First-principles data

barium zinc molybdenum oxide Ba₂ZnMoO₆ (Pmc2₁, orthorhombic)
functional: DD-r2SCANH with spin-orbit coupling
excess of the smallest direct bandgap over the fundamental bandgap at the DD-r2SCANH level: 0.08 eV